Relaxed structures from a DFT study of interstitial H near the interface of orthorhombic Hf0.5Zr0.5O2(100) on amorphous Al2O3

They can include metastable forms and reference structures, such as a clean host or a free molecule. Learned potentials proposed many of the starting structures, and made any amorphous part.

A periodic cell (Al54HHf25O181Zr25, charge -1), relaxed in r2SCAN:
286
Lattice="11.3069 0 0 0.0483 11.343 0 0 0 24.4208" pbc="T T T"
O 7.106 3.957 0.01
O 6.212 1.588 0.078
O 3.633 8.193 0.095
O 4.486 10.776 0.087
O 1.385 3.442 0.178
O 4.687 4.481 0.21
O 8.582 6.134 0.208
O 7.432 8.765 0.161
O 10.086 10.196 0.398
O 9.013 2.211 0.515
O 1.847 11.046 0.516
O 11.123 6.42 0.593
Zr 6.428 11.077 0.945
Zr 4.135 6.394 1.036
Zr 11.041 8.354 1.131
Zr 1.911 1.691 1.151
Zr 8.851 4.266 1.159
Hf 5.545 3.038 1.448
Hf 1.083 5.076 1.452
Hf 7.523 7.243 1.524
Hf 3.23 9.73 1.452
Hf 9.878 0.659 1.56
O 3.793 1.829 1.796
O 1.509 8.571 2.017
O 8.17 10.976 1.97
O 10.646 4.027 2.073
O 5.918 6.181 2.229
O 9.448 7.94 2.405
O 0.42 1.151 2.503
O 2.821 5.637 2.529
O 5.083 10.209 2.46
O 7.308 3.417 2.551
O 6.063 1.218 2.7
O 3.85 8.009 2.724
O 1.64 3.397 2.793
O 8.359 5.688 2.816
O 10.574 10.294 2.866
O 7.098 8.556 3.126
O 2.641 10.924 3.123
O 9.393 1.776 3.245
O 4.883 3.933 3.215
O 0.396 6.332 3.168
Zr 4.35 0.639 3.723
Zr 8.822 9.668 3.721
Zr 11.15 2.902 3.799
Zr 2.099 7.433 3.779
Zr 6.587 5.131 3.874
Hf 7.554 1.843 4.083
Hf 3.083 4.091 4.124
Hf 9.886 6.366 4.087
Hf 5.319 8.659 4.088
Hf 0.802 10.901 4.102
O 3.172 2.018 4.618
O 0.936 8.859 4.637
O 7.718 11.121 4.626
O 9.995 4.336 4.673
O 5.442 6.617 4.698
O 0.145 1.282 5.139
O 2.422 5.83 5.137
O 9.219 8.096 5.093
O 4.69 10.393 5.118
O 6.941 3.533 5.197
O 5.803 1.305 5.374
O 1.317 3.553 5.416
O 8.096 5.831 5.399
O 3.557 8.13 5.375
O 10.362 10.372 5.432
O 8.831 2.017 5.848
O 4.356 4.285 5.844
O 11.12 6.56 5.835
O 6.619 8.846 5.811
O 2.089 11.077 5.836
Zr 1.957 1.785 6.419
Zr 8.749 4.084 6.436
Zr 4.232 6.37 6.417
Zr 11.008 8.63 6.414
Zr 6.517 10.902 6.399
Hf 9.981 0.613 6.734
Hf 0.968 5.143 6.738
Hf 7.764 7.42 6.725
Hf 3.266 9.694 6.743
Hf 5.506 2.872 6.762
O 3.799 1.707 7.288
O 10.588 3.974 7.309
O 6.089 6.241 7.26
O 1.548 8.567 7.286
O 8.326 10.804 7.306
O 0.462 1.1 7.742
O 2.744 5.648 7.721
O 7.274 3.403 7.8
O 9.53 7.941 7.769
O 5.058 10.195 7.793
O 6.164 1.147 8.045
O 8.457 5.667 8.015
O 3.915 7.948 8
O 10.662 10.191 8.024
O 1.617 3.382 8.065
O 9.407 1.749 8.498
O 4.907 3.97 8.5
O 0.384 6.278 8.466
O 7.171 8.503 8.46
O 2.695 10.8 8.491
Zr 6.639 5.146 9.046
Zr 2.138 7.377 9.018
Zr 4.412 0.565 9.055
Zr 11.11 2.86 9.079
Zr 8.858 9.698 9.093
Hf 0.834 10.816 9.295
Hf 3.105 4.003 9.374
Hf 9.896 6.374 9.38
Hf 5.401 8.575 9.42
Hf 7.622 1.848 9.462
O 5.381 6.529 9.834
O 3.21 1.962 9.917
O 0.938 8.796 9.904
O 10.063 4.353 10.01
O 7.719 11.158 9.97
O 0.208 1.181 10.312
O 2.442 5.722 10.25
O 6.986 3.576 10.421
O 9.302 8.095 10.426
O 4.751 10.32 10.491
O 8.071 5.871 10.586
O 10.316 10.421 10.608
O 5.747 1.325 10.734
O 1.323 3.468 10.737
O 3.53 8.062 10.661
O 6.772 8.864 11.029
O 8.896 2.011 11.177
O 4.359 4.221 11.233
O 11.129 6.583 11.205
O 2.117 10.903 11.165
Zr 1.923 1.542 11.53
Zr 4.121 6.276 11.64
Zr 11.068 8.741 11.638
Zr 8.627 4.193 11.742
Zr 6.526 10.846 11.737
Hf 0.839 5.04 11.928
Hf 7.879 7.384 12.03
Hf 3.395 9.548 12.115
Hf 10.027 0.592 12.165
Hf 5.394 2.749 12.207
O 5.91 6.798 12.374
O 3.496 1.919 12.746
O 10.479 4.083 12.685
O 2.4 5.938 12.733
O 8.468 10.659 12.703
O 1.506 8.516 12.793
O 0.445 1.577 12.924
O 7.141 3.368 13.008
O 9.677 8.072 13.112
O 11.122 10.336 13.089
O 6.234 0.949 13.241
O 8.26 5.7 13.209
O 5.147 9.945 13.157
O 3.842 7.744 13.423
O 1.463 3.843 13.825
O 7.342 8.328 13.81
O 9.489 1.857 13.885
Al 11.046 2.899 13.919
O 2.817 10.469 13.887
Al 2.145 7.164 14.05
Al 5.637 7.728 13.953
O 4.462 3.763 14.142
Al 8.672 9.504 14.094
Al 2.951 2.843 14.171
Al 1.17 9.916 14.201
Al 7.982 2.616 14.345
O 0.38 6.31 14.413
Al 10.281 7.358 14.665
O 5.924 6.092 14.842
Al 6.408 0.337 14.877
Al 7.704 5.627 15.043
Al 4.174 10.035 14.988
Al 4.493 5.135 15.219
O 8.381 3.99 15.347
O 2.808 5.818 15.34
O 1.572 8.42 15.292
O 7.771 10.534 15.294
Al 1.057 4.909 15.388
O 5.22 8.621 15.448
O 10.064 9.053 15.358
O 7.009 1.823 15.54
O 2.333 2.055 15.519
O 11.024 3.66 15.561
O 9.073 6.624 15.643
O 0.727 10.979 15.636
O 4.979 0.056 15.804
Al 1.595 0.908 16.518
O 3.198 10.005 16.523
Al 9.61 3.761 16.618
Al 10.986 9.951 16.597
O 4.452 4.789 16.96
O 7.302 5.626 17.019
Al 5.924 8.22 17.016
Al 2.197 8.677 16.953
Al 8.149 10.175 16.993
Al 7.349 1.925 17.233
O 1.208 5.222 17.209
O 7.719 8.465 17.269
O 9.09 2.211 17.354
Al 2.951 5.672 17.504
Al 8.71 6.706 17.455
O 9.749 10.779 17.488
Al 4.297 11.088 17.503
H 5.484 6.894 17.703
O 7.257 0.215 17.76
O 0.386 1.332 17.775
Al 6.023 4.731 17.827
O 9.73 5.023 17.793
O 3.036 7.41 17.783
O 0.723 9.212 17.827
O 2.752 0.713 17.87
O 5.293 9.563 17.953
O 6.411 3.039 18.098
O 10.264 7.285 18.226
Al 10.048 1.057 18.372
Al 11.313 5.782 18.479
O 5.017 0.381 19.051
Al 1.584 1.146 19.175
O 3.129 5.399 19.324
Al 11.328 8.324 19.283
O 1.121 6.951 19.442
Al 6.82 0.145 19.461
O 5.829 4.941 19.583
Al 4.949 9.261 19.63
O 1.643 2.913 19.731
O 7.936 6.684 19.683
Al 2.965 7.264 19.747
O 10.215 2.2 19.813
O 3.159 9.251 19.817
O 8.869 0.241 19.918
O 10.828 4.869 20.02
O 4.932 7.55 19.971
O 0.481 11.22 19.979
O 9.783 8.932 20.144
Al 3.027 3.938 20.249
O 4.409 2.867 20.341
O 8.121 3.764 20.327
Al 9.069 5.198 20.266
Al 6.203 6.436 20.305
O 6.864 1.627 20.417
Al 6.252 3.365 20.36
O 6.417 10.043 20.379
O 2.678 0.598 20.528
Al 4.342 1.125 20.475
Al 0.081 3.285 20.462
Al 8.628 2.029 20.646
Al 2.008 10.271 20.742
Al 10.252 10.594 20.678
Al 8.733 7.758 20.93
O 0.763 8.964 20.968
O 9.258 6.236 21.709
O 2.977 7.221 21.803
O 2.471 4.357 21.94
O 4.955 0.353 21.976
O 6.372 6.267 22.047
O 7.813 8.677 22.091
Al 6.263 10.378 22.126
O 0.217 2.792 22.155
O 6.207 3.541 22.222
O 8.74 2.097 22.418
O 2.79 10.135 22.391
O 10.289 10.546 22.423
O 0.408 6.452 22.498
Al 0.2 8.21 22.463
O 5.3 8.928 22.549
Al 2.064 5.967 22.652
Al 3.581 8.583 22.789
Al 1.791 3.032 22.934
Al 3.605 0.168 23.143
Al 6.577 7.794 23.105
Al 7.234 2.507 23.331
O 2.743 1.659 23.395
Al 10.183 2.523 23.444
Al 6.032 4.983 23.376
Al 10.043 6.111 23.417
O 9.941 8.064 23.383
O 7.436 10.898 23.355
Al 8.837 9.599 23.466
O 10 4.285 23.76
O 0.901 9.043 23.816
Al 0.266 10.748 23.835
O 11.168 1.152 24.232
O 5.921 6.683 24.318
O 2.398 5.864 24.378

A periodic cell (Al54HHf25O181Zr25, charge +1), relaxed in r2SCAN:
286
Lattice="11.3069 0 0 0.0483 11.343 0 0 0 24.4208" pbc="T T T"
O 7.11 3.945 0.028
O 6.189 1.577 0.074
O 3.624 8.169 0.133
O 7.515 8.687 0.12
O 4.494 10.747 0.082
O 1.396 3.4 0.151
O 4.69 4.465 0.217
O 8.619 6.109 0.152
O 10.089 10.066 0.379
O 8.974 2.157 0.478
O 11.13 6.438 0.501
O 1.819 10.979 0.524
Zr 6.426 11.086 0.944
Zr 1.911 1.642 1.137
Zr 8.863 4.238 1.142
Zr 4.149 6.372 1.07
Zr 11.107 8.303 1.238
Hf 1.074 5.054 1.426
Hf 9.876 0.607 1.545
Hf 5.54 3.025 1.453
Hf 7.553 7.204 1.509
Hf 3.255 9.729 1.473
O 3.79 1.801 1.794
O 8.174 10.934 1.957
O 10.652 4.018 2.058
O 1.555 8.587 2.066
O 5.934 6.155 2.227
O 9.444 7.909 2.414
O 0.418 1.124 2.493
O 2.798 5.625 2.535
O 5.094 10.204 2.468
O 7.311 3.398 2.551
O 6.071 1.203 2.692
O 3.871 7.987 2.737
O 1.634 3.383 2.776
O 8.374 5.656 2.789
O 10.579 10.26 2.854
O 0.374 6.398 3.086
O 7.099 8.528 3.106
O 2.649 10.927 3.127
O 9.394 1.75 3.209
O 4.877 3.922 3.211
Zr 4.356 0.633 3.724
Zr 8.809 9.65 3.71
Zr 11.149 2.879 3.782
Zr 2.12 7.42 3.794
Zr 6.593 5.116 3.867
Hf 7.56 1.834 4.071
Hf 3.075 4.075 4.114
Hf 9.883 6.36 4.073
Hf 5.333 8.646 4.091
Hf 0.806 10.888 4.098
O 3.173 2.01 4.621
O 0.944 8.851 4.642
O 7.715 11.108 4.618
O 10.004 4.328 4.654
O 5.445 6.605 4.695
O 0.147 1.269 5.133
O 2.413 5.814 5.134
O 9.217 8.086 5.09
O 4.69 10.383 5.124
O 6.942 3.521 5.188
O 5.802 1.297 5.365
O 1.311 3.542 5.404
O 8.097 5.824 5.379
O 3.558 8.118 5.383
O 10.363 10.363 5.428
O 8.844 2.011 5.827
O 4.35 4.28 5.838
O 11.131 6.554 5.807
O 6.627 8.842 5.806
O 2.086 11.07 5.839
Zr 1.955 1.778 6.407
Zr 8.753 4.076 6.415
Zr 4.232 6.357 6.411
Zr 11.013 8.623 6.401
Zr 6.511 10.897 6.389
Hf 9.985 0.607 6.723
Hf 5.502 2.868 6.745
Hf 0.97 5.136 6.724
Hf 7.77 7.413 6.711
Hf 3.265 9.689 6.742
O 3.793 1.702 7.293
O 10.589 3.973 7.3
O 6.089 6.246 7.251
O 1.546 8.566 7.288
O 8.323 10.808 7.304
O 0.46 1.101 7.747
O 2.74 5.646 7.721
O 7.27 3.401 7.777
O 9.529 7.942 7.764
O 5.058 10.191 7.805
O 6.157 1.145 8.032
O 8.46 5.663 7.992
O 3.91 7.947 8.005
O 10.659 10.193 8.028
O 1.618 3.378 8.053
O 9.406 1.755 8.488
O 4.904 3.968 8.489
O 0.382 6.281 8.452
O 7.171 8.498 8.459
O 2.692 10.798 8.503
Zr 4.396 0.577 9.044
Zr 6.629 5.156 9.019
Zr 2.127 7.38 9.011
Zr 11.113 2.859 9.056
Zr 8.851 9.71 9.076
Hf 9.89 6.389 9.348
Hf 0.828 10.825 9.295
Hf 7.608 1.858 9.416
Hf 3.101 4.008 9.36
Hf 5.392 8.576 9.402
O 5.371 6.533 9.828
O 3.197 1.965 9.935
O 0.939 8.812 9.908
O 10.069 4.365 9.999
O 7.718 11.175 9.965
O 0.189 1.188 10.329
O 2.441 5.726 10.252
O 7 3.583 10.379
O 9.309 8.111 10.419
O 4.747 10.328 10.519
O 8.064 5.888 10.552
O 10.307 10.438 10.626
O 5.743 1.346 10.71
O 1.311 3.476 10.725
O 3.529 8.06 10.672
O 6.793 8.896 11.013
O 8.889 2.027 11.17
O 4.36 4.234 11.219
O 11.129 6.611 11.182
O 2.113 10.917 11.195
Zr 1.894 1.56 11.54
Zr 4.112 6.27 11.64
Zr 11.069 8.76 11.636
Zr 8.634 4.17 11.664
Zr 6.533 10.87 11.697
Hf 0.81 5.057 11.886
Hf 7.898 7.424 11.959
Hf 3.4 9.55 12.096
Hf 10.025 0.63 12.157
Hf 5.36 2.749 12.195
O 5.918 6.841 12.341
O 10.466 4.125 12.664
O 2.359 5.933 12.741
O 8.454 10.698 12.696
O 3.443 1.988 12.766
O 1.521 8.552 12.773
O 0.402 1.641 12.954
O 7.105 3.408 12.986
O 8.346 5.727 13.114
O 9.695 8.102 13.136
O 11.113 10.371 13.111
O 6.112 0.93 13.213
O 5.213 9.8 13.202
O 3.822 7.722 13.463
O 7.405 8.273 13.83
O 9.432 1.986 13.925
O 1.381 3.881 13.919
Al 5.647 7.813 13.876
O 2.879 10.466 13.89
Al 10.976 2.985 13.955
Al 2.106 7.181 14.026
O 4.428 3.842 14.124
Al 8.687 9.53 14.062
Al 2.917 2.928 14.181
Al 1.203 9.957 14.158
Al 7.923 2.744 14.377
O 0.32 6.378 14.469
Al 10.198 7.383 14.744
Al 6.403 0.35 14.839
Al 7.711 5.761 14.757
O 5.96 6.108 14.803
Al 4.246 9.947 14.959
Al 4.497 5.207 15.189
O 1.515 8.45 15.251
O 7.787 10.574 15.252
O 8.104 4.159 15.435
Al 0.984 4.974 15.398
O 2.774 5.843 15.375
O 10.022 9.091 15.408
O 6.989 1.831 15.508
O 5.315 8.536 15.482
O 2.403 2.151 15.579
O 10.829 3.878 15.611
O 0.798 11.01 15.629
O 8.947 6.628 15.754
O 5.085 11.299 15.823
Al 1.674 0.947 16.497
O 3.245 9.908 16.484
Al 10.995 10.03 16.561
Al 9.385 4.003 16.665
Al 6.236 8.149 16.933
Al 2.099 8.723 16.872
Al 8.237 10.342 16.938
O 4.484 4.943 16.958
Al 7.323 1.991 17.203
O 1.199 5.277 17.231
O 9.072 2.344 17.282
O 7.902 8.672 17.346
O 6.701 6.469 17.416
O 9.819 10.966 17.435
Al 2.949 5.649 17.48
Al 4.321 10.965 17.47
O 3.157 7.471 17.638
O 0.494 1.423 17.746
Al 8.595 6.891 17.697
H 4.018 7.975 17.656
O 7.277 0.286 17.755
O 2.795 0.611 17.842
O 0.68 9.213 17.795
O 6.435 3.218 17.924
Al 5.985 4.872 17.905
O 5.224 9.21 17.913
O 9.01 5.086 18.007
Al 10.136 1.249 18.191
O 10.357 7.162 18.284
Al 0.24 5.866 18.612
O 5.04 0.119 19.032
Al 1.658 1.088 19.172
O 3.123 5.39 19.306
Al 0.052 8.365 19.313
O 1.29 7.053 19.41
Al 6.938 0.065 19.481
Al 4.997 9.251 19.644
O 1.682 2.854 19.732
O 5.86 4.961 19.666
O 7.984 6.827 19.718
O 10.191 2.113 19.77
O 10.877 4.747 19.791
O 4.956 7.482 19.917
O 3.207 9.18 19.857
O 8.758 0.167 20.048
Al 9.047 5.135 19.968
Al 3.055 7.246 19.978
O 0.536 11.181 19.973
O 9.835 8.919 20.141
Al 3.061 3.887 20.234
O 6.777 1.615 20.319
O 4.446 2.815 20.268
O 8.114 3.692 20.297
O 6.476 9.957 20.345
Al 4.466 1.055 20.428
Al 0.087 3.198 20.414
Al 6.265 3.378 20.439
Al 6.308 6.475 20.352
O 2.773 0.544 20.499
Al 8.584 1.971 20.63
Al 10.246 10.608 20.671
Al 2.052 10.248 20.76
O 0.84 8.917 20.974
Al 8.913 7.705 21.152
O 9.316 5.991 21.566
O 5.024 0.262 21.941
O 2.523 4.295 21.929
O 3.028 7.167 21.859
O 0.219 2.743 22.115
O 6.423 6.247 22.081
O 7.745 8.701 22.058
Al 6.357 10.263 22.105
O 6.21 3.505 22.257
O 8.727 2.056 22.392
O 0.468 6.344 22.424
Al 0.275 8.106 22.422
O 2.789 10.103 22.42
O 10.319 10.568 22.415
O 5.298 8.878 22.548
Al 2.113 5.877 22.685
Al 3.597 8.571 22.849
Al 1.798 2.965 22.909
O 9.871 7.985 22.898
Al 3.67 0.14 23.104
Al 6.592 7.766 23.128
Al 10.055 5.988 23.299
O 2.752 1.595 23.373
Al 7.273 2.478 23.377
Al 10.179 2.453 23.419
Al 6.042 4.964 23.399
Al 8.855 9.579 23.425
O 7.453 10.87 23.379
O 10.032 4.21 23.762
O 0.834 8.926 23.835
Al 0.266 10.672 23.831
O 11.153 1.092 24.233
O 5.915 6.668 24.335
O 2.415 5.829 24.396

A periodic cell (Al54HHf25O181Zr25, net moment 1 μB), relaxed in r2SCAN:
286
Lattice="11.3069 0 0 0.0483 11.343 0 0 0 24.4208" pbc="T T T"
O 7.104 3.952 0.021
O 6.185 1.591 0.079
O 3.603 8.175 0.114
O 7.52 8.686 0.117
O 4.477 10.772 0.096
O 1.37 3.403 0.154
O 4.686 4.475 0.216
O 8.615 6.11 0.155
O 10.074 10.071 0.383
O 8.993 2.168 0.51
O 11.123 6.444 0.509
O 1.81 10.979 0.52
Zr 6.416 11.097 0.946
Zr 1.901 1.647 1.131
Zr 8.858 4.239 1.142
Zr 4.133 6.381 1.051
Zr 11.095 8.312 1.231
Hf 1.067 5.061 1.412
Hf 9.871 0.607 1.547
Hf 5.532 3.037 1.452
Hf 7.542 7.203 1.502
Hf 3.247 9.726 1.463
O 3.78 1.814 1.793
O 8.163 10.939 1.966
O 10.645 4.036 2.07
O 1.544 8.59 2.065
O 5.923 6.15 2.222
O 9.436 7.91 2.416
O 0.41 1.125 2.493
O 2.789 5.629 2.523
O 5.087 10.203 2.47
O 7.302 3.4 2.55
O 6.059 1.207 2.695
O 3.863 7.989 2.73
O 1.627 3.385 2.775
O 8.364 5.66 2.792
O 10.572 10.258 2.86
O 0.369 6.399 3.094
O 7.09 8.526 3.106
O 2.641 10.928 3.124
O 9.39 1.749 3.22
O 4.869 3.924 3.215
Zr 4.346 0.633 3.723
Zr 8.799 9.648 3.708
Zr 11.143 2.883 3.78
Zr 2.111 7.421 3.788
Zr 6.585 5.119 3.864
Hf 7.553 1.833 4.071
Hf 3.066 4.076 4.11
Hf 9.876 6.36 4.07
Hf 5.323 8.647 4.088
Hf 0.8 10.888 4.098
O 3.166 2.011 4.621
O 0.939 8.851 4.646
O 7.708 11.107 4.622
O 9.997 4.328 4.658
O 5.434 6.606 4.693
O 0.142 1.269 5.132
O 2.407 5.814 5.128
O 9.211 8.085 5.09
O 4.683 10.383 5.125
O 6.934 3.52 5.186
O 5.795 1.295 5.368
O 1.305 3.542 5.405
O 8.088 5.824 5.38
O 3.55 8.119 5.381
O 10.358 10.361 5.433
O 8.834 2.008 5.831
O 4.341 4.279 5.839
O 11.123 6.553 5.811
O 6.619 8.841 5.805
O 2.082 11.07 5.838
Zr 1.947 1.778 6.41
Zr 8.745 4.075 6.416
Zr 4.224 6.356 6.41
Zr 11.005 8.622 6.405
Zr 6.504 10.896 6.392
Hf 9.977 0.605 6.726
Hf 5.493 2.866 6.746
Hf 0.961 5.135 6.725
Hf 7.763 7.412 6.712
Hf 3.258 9.688 6.744
O 6.081 6.242 7.248
O 3.786 1.698 7.296
O 10.583 3.968 7.3
O 1.537 8.568 7.293
O 8.315 10.806 7.309
O 0.453 1.096 7.743
O 2.731 5.646 7.717
O 7.261 3.398 7.771
O 9.522 7.939 7.766
O 5.05 10.188 7.806
O 6.148 1.141 8.038
O 8.454 5.66 7.991
O 3.903 7.944 8.004
O 10.649 10.19 8.035
O 1.613 3.375 8.055
O 9.399 1.752 8.489
O 4.895 3.965 8.491
O 0.375 6.277 8.454
O 7.162 8.494 8.458
O 2.685 10.793 8.504
Zr 6.624 5.153 9.019
Zr 2.122 7.375 9.015
Zr 4.39 0.571 9.054
Zr 11.108 2.853 9.06
Zr 8.842 9.704 9.088
Hf 0.822 10.811 9.301
Hf 7.604 1.847 9.423
Hf 3.096 3.997 9.368
Hf 9.884 6.385 9.355
Hf 5.384 8.571 9.409
O 5.365 6.528 9.827
O 3.188 1.957 9.938
O 0.928 8.801 9.915
O 10.059 4.357 9.994
O 7.71 11.168 9.975
O 0.188 1.178 10.317
O 2.437 5.718 10.25
O 7.005 3.578 10.365
O 9.304 8.105 10.421
O 4.74 10.322 10.52
O 8.058 5.886 10.551
O 10.297 10.43 10.638
O 5.733 1.341 10.72
O 1.302 3.468 10.729
O 3.519 8.055 10.668
O 6.792 8.89 11.009
O 8.884 2.011 11.172
O 4.357 4.222 11.223
O 11.121 6.599 11.186
O 2.105 10.903 11.196
Zr 1.877 1.543 11.543
Zr 4.104 6.267 11.644
Zr 8.623 4.162 11.662
Zr 11.062 8.753 11.655
Zr 6.519 10.859 11.713
Hf 0.803 5.048 11.897
Hf 7.888 7.42 11.969
Hf 3.392 9.533 12.118
Hf 10.005 0.607 12.182
Hf 5.337 2.736 12.215
O 5.912 6.839 12.34
O 10.453 4.113 12.661
O 2.354 5.92 12.741
O 8.443 10.675 12.725
O 3.428 1.965 12.766
O 1.507 8.531 12.795
O 0.384 1.63 12.948
O 7.092 3.396 12.976
O 8.325 5.712 13.106
O 9.677 8.084 13.136
O 11.12 10.357 13.118
O 6.117 0.916 13.225
O 5.205 9.787 13.192
O 3.815 7.701 13.432
O 7.388 8.257 13.849
O 9.416 1.97 13.919
O 1.369 3.867 13.91
Al 5.625 7.808 13.887
O 2.867 10.448 13.903
Al 10.963 2.972 13.953
O 4.415 3.813 14.122
Al 2.11 7.162 14.052
Al 8.669 9.511 14.11
Al 2.898 2.904 14.183
Al 1.198 9.917 14.201
Al 7.906 2.73 14.371
O 0.319 6.369 14.462
Al 7.682 5.748 14.748
Al 10.191 7.356 14.741
O 5.93 6.091 14.795
Al 6.406 0.339 14.859
Al 4.209 9.955 15.012
Al 4.476 5.178 15.197
O 1.589 8.427 15.294
O 7.785 10.566 15.296
O 8.081 4.147 15.421
Al 0.97 4.96 15.401
O 2.758 5.819 15.358
O 10.051 9.052 15.401
O 6.967 1.839 15.509
O 5.246 8.519 15.486
O 2.363 2.106 15.554
O 10.806 3.873 15.585
O 0.775 10.983 15.641
O 8.943 6.58 15.733
O 5.062 11.324 15.81
Al 1.668 0.906 16.506
O 3.24 9.939 16.538
Al 9.371 4.008 16.646
Al 11.008 9.976 16.594
O 4.439 4.882 16.949
Al 6.102 8.125 16.978
Al 2.208 8.644 16.957
Al 8.184 10.312 17.015
Al 7.317 2.019 17.199
O 1.159 5.23 17.223
O 7.863 8.583 17.218
O 9.073 2.348 17.253
O 6.642 6.447 17.423
O 9.809 10.924 17.447
Al 2.916 5.66 17.471
Al 4.343 11.006 17.495
O 0.48 1.407 17.739
Al 8.561 6.864 17.653
O 7.289 0.342 17.765
O 3.092 7.382 17.768
O 0.712 9.179 17.816
O 2.794 0.645 17.857
Al 5.921 4.865 17.919
O 5.376 9.415 17.919
O 6.431 3.226 17.954
O 8.978 5.076 17.992
Al 10.12 1.236 18.162
O 10.324 7.155 18.255
Al 0.207 5.851 18.598
O 5.048 0.262 19.02
H 8.086 9.594 18.959
Al 1.645 1.091 19.174
O 3.097 5.346 19.295
Al 0.041 8.34 19.307
Al 6.902 0.078 19.482
O 1.208 6.999 19.488
Al 4.977 9.24 19.601
O 1.649 2.844 19.743
O 5.835 4.964 19.681
O 7.973 6.822 19.718
O 10.156 2.096 19.75
O 10.834 4.728 19.774
Al 3.051 7.244 19.76
O 3.198 9.209 19.818
O 4.976 7.498 19.868
Al 9.022 5.134 19.96
O 0.522 11.195 19.979
O 8.731 0.158 20.115
O 9.828 8.906 20.147
Al 3.029 3.88 20.237
O 4.426 2.833 20.296
O 8.1 3.693 20.31
Al 6.295 6.481 20.345
O 6.77 1.622 20.364
Al 0.049 3.183 20.401
Al 6.248 3.379 20.43
O 6.366 10.017 20.398
O 2.757 0.551 20.513
Al 4.444 1.08 20.45
Al 8.565 1.963 20.645
Al 2.046 10.248 20.745
Al 10.243 10.605 20.675
O 0.819 8.941 20.973
Al 8.9 7.695 21.157
O 9.304 5.984 21.569
O 3.03 7.172 21.803
O 2.494 4.288 21.931
O 4.989 0.319 21.989
O 7.738 8.711 22.046
O 0.182 2.741 22.11
O 6.411 6.267 22.079
Al 6.296 10.312 22.136
O 6.182 3.531 22.254
O 8.702 2.068 22.414
O 0.458 6.346 22.435
Al 0.271 8.107 22.41
O 2.777 10.096 22.415
O 10.298 10.567 22.423
Al 2.119 5.897 22.64
O 5.286 8.898 22.584
Al 3.582 8.551 22.808
Al 1.76 2.973 22.904
O 9.864 7.983 22.897
Al 3.623 0.141 23.117
Al 6.585 7.785 23.12
Al 7.224 2.498 23.348
Al 10.052 5.992 23.293
O 2.708 1.6 23.386
Al 10.159 2.456 23.427
Al 6.035 4.984 23.394
Al 8.842 9.582 23.411
O 7.428 10.875 23.398
O 10.029 4.216 23.771
O 0.815 8.928 23.833
Al 0.249 10.672 23.824
O 11.142 1.09 24.231
O 5.911 6.683 24.335
O 2.41 5.83 24.37
